DFT results

When fluorine impurity at the (20-21)[1-210] symmetric tilt boundary in hexagonal close-packed ruthenium (one solute per 0.72 nm² of boundary area) is calculated with PBEsol (remark: only its sign in r2SCAN was checked against measurements), the Rice-Wang strengthening energy per solute atom (positive = strengthening, negative = embrittling), solute left at its as-cleaved site is -2.97 eV.

When a Zn atom (bonded to 4 O; 3.79 Å from the defect) at an O vacancy with one H 2.2 Å away (charge -1; as H on metal; the missing O was bonded to 1 Ga and 2 Zn; the metals nearest to the vacant site are In at 1.6 Å, In at 1.8 Å, Ga at 2.5 Å, Zn at 2.6 Å and Zn at 3.2 Å) in amorphous In-Ga-Zn oxide (In:Ga:Zn = 2:1:3) is calculated with LAK on r²SCAN geometries (remark: such values missed their lab check; a learned potential made the glass; the structure isn't a minimum in HSE06; metals trap two of the electrons, and in HSE06 such forms are almost never as stable as charge +1; includes a lasting rearrangement of the glass), the nuclear quadrupole coupling constant C_Q of ⁶⁷Zn is 28.1 MHz.

When the C_As-O_As complex in B3 aluminum arsenide (charge 0, Cs symmetry, local vibrational mode: the 10th highest of 12 found about its light atoms, mostly of atoms other than the defect's C and O, in a phonon gap) is calculated with r2SCAN (remark: its lab check passed, but had no case like this; further local modes may be missing), the change in harmonic wavenumber when the defect's carbon-12 atom is replaced by carbon-13 is -0.9 cm⁻¹.

We ran LAK on r²SCAN geometries on an O atom (bonded to 1 Ga and 2 Zn; 3.01 Å from the defect) at an O vacancy holding one H (charge +1; as H on metal; the missing O was bonded to 1 In and 2 Zn; nearest metals Zn at 1.7 Å, Zn at 1.7 Å, Zn at 2.8 Å, In at 3.0 Å and In at 3.3 Å) in amorphous oxide with a metal composition of In:Ga:Zn = 1:1:4 (remark: such values missed their lab check; a learned potential made the glass; includes a lasting rearrangement of the glass) and found that its electric quadrupole coupling constant C_Q of the O-17 nucleus is 4.32 MHz.

We ran DD-PBE0 on HSE06 geometries on the Mn_Ga-Vac_Ga complex in alpha-gallium nitride (charge +2, spin 5/2, about Cs symmetry, nucleus: Ga with 4 N at 1.93 to 1.95 Å, 5.17 Å from the atom with the most spin) (remark: a state with opposed spins is lower; the ground state is unsure; the isotropic part lacks core polarization) and found that its isotropic hf interaction constant a of ⁶⁹Ga is -19.7 MHz and its b(⁶⁹Ga) (axial hf term, A∥ = a + 2b) is 0.22 MHz.

We ran r²SCAN+rVV10//rev-vdW-DF2 on Si2H6(ads) → 2 SiH3(ads) on Mo3Si(110) (Si-terminated) with a preadsorbed I coverage of 5.9 nm⁻² (A = 1.35 nm²) (remark: the same calculation in rev-vdW-DF2 missed its lab check on clean surfaces' barriers; the layer rearranges into a higher form than its reference, and a lower one may exist) and found that its E_TS relative to the gas-phase reactant is 1.68 eV.

We ran r²SCAN+rVV10 on the reaction O-H* + Si(OEt)4 + MeNH2 → O-Si(OEt)3* + EtOH + MeNH2 (first ligand exchange) on (101) face of α-cristobalite (SiO2) bearing 4.9 single silanols (≡Si–OH) per square nanometre (simulation cell of area 1.63 nm²) and found that its computed electronic gap of the thin slab model with its surface states prior to the reaction step is 6.71 eV and its computed band gap of the thin slab after the reaction step (surface states included, any gas-phase product removed) is 6.16 eV.

When Ca migration by the interstitial mechanism in rhombohedral LaAlO3 in R-3c (path: the lowest for long-range travel along one line, charge +2) is calculated with r2SCAN (remark: rough, as the host's stress is far from linear; a rival form or path lies close; an unconfirmed saddle; not checked against measurements), the volume of migration, defined as +∂E_m/∂p is 3.4 Å^3, the rate of change of the diffusion barrier with equibiaxial tensile strain in the (001) plane is -260 meV/%, the minimum strain derivative of the migration barrier over orientations, uniaxial stress along [100] (tensile strain positive) is -279 meV/% and the max. dE_m/dε over orientations (uniaxial stress ∥ [100], tensile ε > 0) is 83 meV/%.

We ran optB88-vdW//rev-vdW-DF2 on AlCl3/NiAl(110) (Al/Ni termination, acac precoverage 2.4 × 10¹⁴ cm⁻²) (1.64 nm² cell, acac: acetylacetonate) (remark: the same calculation in rev-vdW-DF2 missed its lab check on clean surfaces) and found that its ΔE_ads (negative for stable adsorption) is -1.90 eV.

When a Si atom (bonded to 1 O at 1.62 Å and 3 N at 1.68 to 1.77 Å; bonded to the added O; 2.2 Å into the amorphous Si3N4 from the interface) at interstitial O (charge 0; 2.4 Å into the amorphous Si3N4 from the interface) in a stack of SiO2/Si3N4 is calculated with HSE06 ΔSCF (remark: atoms' shifts narrowly missed their lab check; one small model of the interface; atoms move off their sites; the frozen core made Si's shifts 12% too large in test molecules), the Si 2p core-level shift relative to the same atom in the defect-free structure is -0.49 eV.

When the point defect N_S in 2H-tungsten disulfide (2H polytype, at the measured lattice, charge -1, C3v symmetry, local vibrational mode: the 3rd highest of 3, mostly of atoms other than the defect's N, in a phonon gap) is calculated with HSE06 (remark: its lab check passed, but had no case like this), the harmonic vibrational wavenumber is 207 cm⁻¹.

We ran r2SCAN on an O atom (bonded to 3 In at 2.03 to 2.08 Å) in amorphous In-Ga oxide (In:Ga = 3:1) (defect-free, quenched sample 8) (remark: such values missed their lab check; a learned potential made the glass) and found that its electric quadrupole coupling constant C_Q of the O-17 nucleus is 6.38 MHz and its quadrupolar asymmetry parameter η_Q is 0.17.

When the elementary step Ni(CH2CHCH2)2* → Ni(CH2CHCH2)* + CH2CHCH2* on NiSi(111) (Ni/Si termination) precovered with 1.7 CH2CHCH2 per nm² (A = 1.16 nm²) is calculated with harmonic transition-state theory on optB88-vdW//rev-vdW-DF2 (remark: the same calculation in rev-vdW-DF2 missed its lab check on clean surfaces' barriers; the layer rearranges into a higher form than its reference, and a lower one may exist; may be too fast, as any rise to the separated fragments isn't counted), the log10 of the forward rate constant in s⁻¹ at 200 °C is 11.7, the log10 of the forward rate constant in s⁻¹ at 300 °C is 12.0, the log10 of the forward rate constant in s⁻¹ at 400 °C is 12.2 and the log10(s_r) at 300 °C, with s_r the reactive sticking coefficient without blocking by the layer is 0.0.

When the fcc-Rh(111)/melt-quenched-Ti2ON/fcc-Rh(111) stack with a barrier of about 10 Å (lowest-energy configuration among 3 small samples, ordered bottom → top, parallel close-packed directions, leads aligned to each other) is calculated with r2SCAN (remark: a learned potential made the glass), the net charge per unit area of the bottom Rh from Bader analysis is -6.8 e/nm², the net charge per unit area of the Ti2ON from Bader analysis is 12.3 e/nm² and the Bader charge per area on the upper Rh (positive = electron loss) is -5.4 e/nm².

We ran RPBE//rev-vdW-DF2 on θ-CuAl2(101), Al/Cu-terminated, covered by an atomic Si adlayer (A = 1.41 nm²) (remark: not checked against measurements; lies above a mixture of thinner and denser layers in rev-vdW-DF2) and found that its integral formation energy per adsorbate at 10.7 nm⁻², SiH4(g)/H2(g) references is 0.15 eV.

When cyclo[C(CH3)CCCHCH(O)]_ads → cyclo[C(CH2)CCCHCH(O)]_ads + H_ads at the iridium (100) surface is calculated with optB88-vdW//rev-vdW-DF2 (remark: the same calculation in rev-vdW-DF2 missed its lab check), the E_TS − E_IS, with the adsorbed reactant as initial state is 0.82 eV.

When the bound Br–vacancy pair, with the vacancy on the Al site, in cubic platinum dialuminide in Fm-3m (Br coordinated by 4 Pt and 6 Al) is calculated with r2SCAN, the energy quantum of the softest of the three localised bromine vibrations with the host held fixed is 15 meV, the intermediate ħω of the three localized Br modes in a rigid host lattice is 15 meV and the highest vibrational mode energy ħω of Br (host atoms fixed) is 15 meV.

We ran r2SCAN on an O atom (bonded to 1 In, 1 Ga and 1 Zn; 3.89 Å from the defect) at an O vacancy (charge +2; the missing O was bonded to 1 In, 1 Ga and 1 Zn; nearest metals In at 2.2 Å, Ga at 2.3 Å, Zn at 2.4 Å, Zn at 3.2 Å and Zn at 3.3 Å) in amorphous oxide with a metal composition of In:Ga:Zn = 1:1:2 (remark: such values missed their lab check; a learned potential made the glass) and found that its electric quadrupole coupling constant C_Q of the O-17 nucleus is 5.28 MHz and its quadrupolar asymmetry parameter η_Q is 0.61.

We ran rev-vdW-DF2 on r²SCAN+rVV10 geometries on one Xe atom in amorphous SiBCN with 8 at.% H (Si28B24N54C8H10 model) (guest in the most stable position of one cell, its centre 3.05 Å from the nearest atom of the empty glass, nearest guest–host pair Xe–N at 3.22 Å) (remark: not checked against measurements; the glass is a bond-switching model; bonds of the glass change; counted from a lower form of the glass) and found that its solution energy E_sol (gas-phase reference, negative = bound) is -0.15 eV.

We ran RPBE//rev-vdW-DF2 on N$_2$H$_4$(ads) → 2 NH$_2$(ads) on Mo(321) with 6.3 preadsorbed I atoms per nm² (lateral cell area: 1.11 nm²) (remark: the barrier may be too high, as the path starts above the reactants' lowest state) and found that its E_TS − E_IS, with the adsorbed reactant as initial state is 0.99 eV, its reverse activation energy relative to the separately adsorbed products is 3.60 eV and its transition-state destabilisation relative to the clean surface, both energies referenced to the gas (positive = less stable) is 1.55 eV.

We ran r2SCAN on the O_i-O_i complex in zinc-blende SiGe (an ordered alloy, charge 0, Cs symmetry, local vibrational mode: the highest of 7, mainly a stretch of Si-O) and found that its harmonic vibrational wavenumber is 981 cm⁻¹, its vibrational wavenumber in the harmonic approximation using a cell with 64 sites and a single k point is 975 cm⁻¹, its harmonic vibrational wavenumber after ¹⁶O → ¹⁸O substitution of both defect O atoms is 942 cm⁻¹ and its harmonic LVM frequency ω with one ³⁰Si instead of ²⁸Si at a distance of 1.61 Å from the defect O atom is 973 cm⁻¹.

We ran r²SCAN+rVV10 on cubic zinc-blende GaN with 8.33% of the cations substituted by Be and 8.33% by Sn (zero stress, one Ga40Be4Sn4N48 special quasirandom structure (SQS)) (remark: not checked against measurements) and found that its total energy relative to the wurtzite structure is -4.3 meV per formula unit.

We ran DD-r²SCAN on the point defect Ta_Cd in zinc-blende cadmium telluride (spin state with total moment 1 μB for defect charge +2 and 2 μB for defect charge +1) and found that its total mass-weighted distortion ΔQ (+2/+1) is 3.00 amu^½ Å and its maximum atomic displacement between charge states +2 and +1 is 0.08 Å.

When an As_2O≡Ga• centre near the interface of Al2O3 on Ga-terminated GaAs(001) (0.8 Å into the GaAs from interface 1, the upper cation-terminated (001) face of GaAs against Al2O3, total charge 0, reaction: among the atoms of Ga-H + H′2, a step that breaks Al-H and H-H and forms Ga-H and H-H) is calculated with r2SCAN (remark: one path at one site in one model; the start was held apart, and is no minimum; not checked against measurements), the E_FS − E_IS is -1.02 eV.

We ran ωB97M-V/SMD//B3LYP-D4 on the intermediate in the aqueous cleavage of the Ge-O bond of Ge(GeH3)(OH)2-OGeH3 (a cluster model of germanium's native oxide) by H3PO4 (3 further explicit waters, etchant at 1 mol/L, associative path; at this point: adduct) and found that its WBI of the Ge–O bond to the leaving group is 0.35, its intrinsic atomic orbital partial charge on the central germanium atom is 1.31 e and its IAO-derived partial atomic charge on the O being displaced is -0.80 e.

We ran ωB97M-V/SMD//B3LYP-D4 on the aqueous cleavage of the Si-Ge bond of SiH2(OH)-GeH3 (a cluster model of SiGe) by F⁻ (3 further explicit waters, etchant at 1 mol/L, associative path) (remark: this method missed its lab check; rough, as its top isn't a saddle; ωB97M-V's barriers for Ge and SiGe are far above those from measured etch rates) and found that its gas-phase electronic term ΔE‡_gas of the Gibbs energy of activation at 25 °C is -111.7 kJ mol⁻¹, its continuum solvation contribution to ΔG‡ at 25 °C is 74.9 kJ mol⁻¹ and its zero-point component ΔE_ZPE of the Gibbs activation energy at 25 °C is 12.1 kJ mol⁻¹.

When an O vacancy near the interface of orthorhombic Hf0.5Zr0.5O2(100) on amorphous Al2O3 (1.3 Å into the amorphous Al2O3 from interface 1, total charge 0, reaction: the O vacancy + H2 → 2 H on its cations) is calculated with r²SCAN + transition-state theory with a kT/h prefactor (remark: one path at one site in one model; the H2 is bound to the site; not checked against measurements), the base-10 logarithm of the reverse rate constant (s⁻¹) including zero-point energy at 125 °C is -14.6 and the base-10 logarithm of the reverse rate constant (s⁻¹) including zero-point energy at 400 °C is -3.1.

We ran rev-vdW-DF2 on Si2Cl6 on the Si-terminated IrSi(011) surface (axes b < a < c) with a precoverage of 7.6 Cl per nm² (A = 1.57 nm²) and found that its net adsorbate charge (Bader partitioning of the electron density) is 0.01 e, its ΔΦ_ads is -0.03 eV and its largest harmonic frequency of the adsorbed species is 595 cm⁻¹.

When the third transition state in the aqueous cleavage of the Si-O bond of Si(OH)2F-OH by H2F3⁻ (3 further explicit waters, etchant at 1 mol/L, associative path; at this point: Si-O breaks) is calculated with B3LYP-D4/C-PCM, the silicon–oxygen separation along the bond to the leaving group is 2.432 Å and the unsigned wavenumber of the imaginary mode is 48 cm⁻¹.

When H interstitial in amorphous Ga-Zn-O (Ga:Zn = 1:2) (mean over samples) is calculated with r²SCAN + transition-state theory (remark: a learned potential made the glass; the activation energy is too high, to judge by measurements), the log D (base 10, D in cm²/s) for the +1 charge state at 100 °C is -18.2.

We ran HSE06 + one-dimensional multiphonon theory on the S_O-Vac_O complex in zincite (zinc oxide) (spin state with total moment 1 μB for defect charge +1 and 0 μB for defect charge 0) (remark: one charge is never the lowest (negative U); from an extrapolated curve; near or past the s-wave limit, so it only shows fast capture; such values missed their lab check badly, and real capture can be far faster) and found that its direct multiphonon-emission cross section for conduction-band electron capture at 300 K, q = +1 is 2.8e-12 cm², its direct multiphonon-emission cross section for conduction-band electron capture at 150 K, q = +1 is 6.3e-12 cm², its direct multiphonon-emission cross section for conduction-band electron capture at 450 K, q = +1 is 1.6e-12 cm², its nonradiative electron capture coefficient at 300 K, direct multiphonon emission, for a center initially in charge state +1 is 6.6e-05 cm³/s and its thermal activation energy of σ_n near 300 K, electron capture at q = +1 is -0.03 eV.

When C hopping between interstitial positions in tetragonal tantalum in P42/mnm (along the axis of minimum mobility, little anisotropy) is calculated with r²SCAN + harmonic transition-state theory (remark: this method missed its lab check on diffusivities), the base-10 logarithm of the diffusivity D (m²/s) at 100 °C is -20.0, the base-10 logarithm of the diffusivity D (m²/s) at 400 °C is -13.7, the base-10 logarithm of the diffusivity D (m²/s) at 800 °C is -10.9, the activation energy for diffusion from the Arrhenius slope at 400 °C is 1.01 eV and the log₁₀ of the diffusivity prefactor in m²/s at 400 °C is -6.1.